ordered CdSe0.6Te0.4 (Imm2) by DFT-HSE06 -> lowest zone-center optical phonon frequency (negative if imaginary) 32.39 1/cm